When interstitial H in θ-Al2O3 (C2/m) (charge 0, spin 1/2, about Cs symmetry, nucleus: Al with 4 O at 1.76 to 1.82 Å and 1 H at 1.98 Å, 1.98 Å from the atom with the most spin, mean of 2 alike) is calculated with HSE06 hybrid DFT (remark: this charge is never the stable one), the ²⁷Al quadrupolar coupling constant is 4.47 MHz, the asymmetry of the EFG tensor is 0.36, the Voronoi spin population of the atom is 0.026 electrons, the p-orbital spin population in the atom's PAW sphere is 0.010 electrons and the atomic d spin population ρ_d (PAW sphere) is 0.012 electrons.